Computed values

We ran PBEsol on C_N at the (11-21) twin boundary of WC-type TaN (one solute atom per 0.66 nm²) (remark: not checked against measurements) and found that its impurity segregation energy at the most favourable site with respect to a substitutional lattice site in bulk TaN (negative = exothermic) is -0.14 eV.